tetragonal rutile stannic oxide, Sn-site Zn neighboring Sn-site Nb, charge 0, spin 1/2, about Cs symmetry, nucleus: Sn with 6 O at 2.05 to 2.07 Å, 4.8 Å from the atom with the most spin, mean of 2 alike | PBEsol on HSE06 geometries (remark: the isotropic part lacks core polarization) | isotropic ¹¹⁹Sn hyperfine coupling constant A_iso 23.3 MHz | ¹¹⁹Sn dipolar hyperfine coupling T (A∥ = a_iso + 2T) -0.24 MHz